Simulation summary

[r2SCAN+rVV10] single Sn adatom on suspended monolayer 1H (trigonal prismatic) MoS2 with one Mo site occupied by Re (remark: this method missed its lab check): transition-state energy for penetration relative to the free atom = 3.89 eV, energy of the penetration transition state referenced to bulk Sn = 7.28 eV, transition-state energy for passing through the sheet, relative to an adatom on the pristine sheet = 5.08 eV